Simulation summary

cyclo-C(CCH)CCHCHCH/IrAl(110) (Al/Ir termination)
functional: rev-vdW-DF2
total net Bader charge summed over the adsorbate atoms: -1.53 e
work function change upon adsorption at one adsorbate per 1.02 nm²: -0.56 eV
highest-frequency harmonic mode of the adsorbate: 3137 cm-1

the reaction SiCH2CHCH2* → CH2CHCH2* + Si* on Si-terminated PtSi(011) (axes b < a < c)
functional: RPBE//rev-vdW-DF2
remark: not checked against measurements
surface reaction energy ΔE, each adsorbate in its own cell: 0.25 eV

bare W(110) surface, MoF6 adsorbed on a full inhibitor layer of acetylacetone (enol) (bound by Hacac → C5H7O2* + ½ H2; 2.7 per nm²), less one molecule per cell,, cell footprint 1.48 nm²
functional: transition-state theory on r2SCAN+rVV10
remark: not checked against measurements; with estimated vibrations
activation energy for molecular desorption from the Arrhenius equation at 400 °C: 3.85 eV
log10(A_des / s⁻¹) for molecular desorption at 400 °C: 16.6
log10 k_des (k_des in s⁻¹) for desorption of the intact molecule at 250 °C: -20.5
log10 k_des (k_des in s⁻¹) for desorption of the intact molecule at 400 °C: -12.2
log10 k_des (k_des in s⁻¹) for desorption of the intact molecule at 550 °C: -7.0

gas-phase reaction AlH2(Me-amd) → AlH2(CH3) + CH3NCNCH3, Me-amd: N,N'-dimethylacetamidinate
functional: PBE0-D3(BJ)
remark: the same calculation in ωB97M-V missed its lab check on main-group barriers; the saddle lies below the separated products; a bond opens before this saddle, over an unknown barrier
ΔH‡_298 (single step): 247.9 kJ mol⁻¹
Eyring activation entropy at 298 K and 1 bar (single step): 5 J/(mol K)

bare TiN(100) surface, ordered monolayer of the phosphonic acid C18H39O3P (R-PO(OH)2 → RPO3* + H2, R = octadecyl)
functional: BEEF-vdW on rev-vdW-DF2 geometries
remark: not checked against measurements; a small difference, which magnifies errors; at one density or more, includes a rearrangement of the surface
differential reaction energy per molecule from 3.74 to 4.48 molecules/nm² (negative = favorable): -2.8 eV

gas-phase reaction MoCl4(NMe2) → MoCl4 + NMe2
functional: CCSD(T)//PBE0-D3(BJ)
remark: not checked against measurements
bond dissociation enthalpy (BDE) at 298 K: 191.7 kJ mol⁻¹

adsorbate-free α-Al2O3(0001), band of the antisymmetric C-H stretch of CH3 bonded to N (one mode per cell) at the reacting site after the step SiMe3(NMe2) → SiMe3* + NMe2*, cell covering 1.4 square nanometres
functional: GGA-PBEsol
remark: such values missed their lab check in r2SCAN+rVV10; the product may have lower forms
vibrational frequency in the harmonic approximation: 2986 cm-1

monoclinic hafnia, bismuth dopant on a hafnium site, charge +1, atom: O with 1 Bi at 2.14 Å and 3 Hf at 2.19 to 2.28 Å, 2.1 Å from the defect
functional: r2SCAN ΔSCF
remark: such values missed their lab check
O 1s core-level shift relative to the same site in the perfect crystal: 0.42 eV
O 1s XPS chemical shift vs. the mean of all oxygen sites in the defect-free crystal: 0.66 eV
O 1s initial-state CLS vs. the equivalent site in defect-free bulk: 0.86 eV
screening contribution to the O 1s binding-energy shift with respect to the corresponding site in the pristine crystal: -0.44 eV

the 180° domain wall on (11-20) in wurtzite Al0.833B0.167N, the armchair inversion boundary, one random arrangement of 240 sites
functional: LDA on r2SCAN+rVV10 geometries
remark: not checked against measurements
domain wall energy: 342 mJ/m²
average Peierls-type barrier for one-step motion of a flat domain wall: 276 mJ/m²

H3PO4-assisted hydrolysis of the Si–O bond in the SiO2 cluster model Si(OH)3-OSiF3 in aqueous solution, associative pathway, 3 additional explicit waters, etchant concentration 1 mol/L
functional: PBE0-D3(BJ)/SMD//B3LYP-D4
remark: this method missed its lab check; in ωB97M-V/SMD it lies below a neighboring minimum, so is no barrier from that side
Gibbs free energy of the second transition state (H transfer) relative to the separated reactants at 25 °C: 51.3 kJ mol⁻¹

surface-bound H2 on (001)-oriented, Mo/N-terminated beta-phase Mo2N
functional: rev-vdW-DF2
change in zero-point energy upon adsorption: 0.14 eV
total net Bader charge summed over the adsorbate atoms: -0.14 e
work function change upon adsorption at one adsorbate per 1.08 nm²: -0.12 eV
highest-frequency harmonic mode of the adsorbate: 2733 cm-1

pristine Al(111), surface Al atom (bonded to 9 Al, and to Cl of the adsorbate; 0.2 Å above the adsorbate-free surface's top heavy atom) beside reacted SiH2Cl2 (split into ClH2Si (on Al) and Cl (on Al)), surface coverage 0.91 nm⁻²
functional: RPBE ΔSCF on r2SCAN+rVV10 geometries
remark: its lab check passed, but had no case like this; other products may be lower
BE(Al 2p3/2) relative to the Fermi edge with single-line experimental calibration: 73.04 eV
Al 2p3/2 chemical shift referenced to the substrate's own Al 2p3/2 line: 0.39 eV

Mn substituting for Al at the Σ3 (111)[1-10] symmetric tilt grain boundary in CsCl-type NiAl, areal solute density 7.04 atoms/nm²
functional: r2SCAN + Landauer transport
remark: this method missed its lab check on pure metals' clean boundaries; what a magnetic solute adds depends strongly on the functional; may not be converged
spin-up resistance-area product: 1.65 fΩ m²
spin-down specific resistance: 4.54 fΩ m²

rutile germania, migration of the fluorine interstitial, path: the lowest for long-range travel along one line, charge -1
functional: r²SCAN
remark: not checked against measurements
activation energy for migration: 0.10 eV

splitting of chemisorbed AlCl3 into adsorbed AlCl2 and a chlorine adatom on Al-terminated Al3Ti(110)
functional: r2SCAN+rVV10//rev-vdW-DF2
remark: the same calculation in rev-vdW-DF2 missed its lab check
E_TS − E_IS, with the adsorbed reactant as initial state: 0.29 eV
transition-state energy referenced to the vapour-phase reactant: -1.86 eV

w-aluminum nitride, vacancy–oxygen defect pair (V_N–O_N), lowest-energy configuration for each charge state
functional: DD-r2SCAN
remark: not checked against measurements
relaxation volume of the defect with charge -1, electron chemical potential at the VBM: 1.9 Å³
relaxation volume for q = -1, E_F at the CBM: -5.1 Å³
∂E^f/∂ε_biax, (001) plane, tensile ε > 0, q = -1, E_F = VBM: 2 meV/%
dE_f/dε for uniaxial stress ∥ [100] (ε > 0 in tension, q = -1, E_F = E_VBM, min. over orientations): -40 meV/%
max. dE_f/dε over orientations (uniaxial stress ∥ [100], tensile ε > 0, q = -1, E_F = E_VBM): 21 meV/%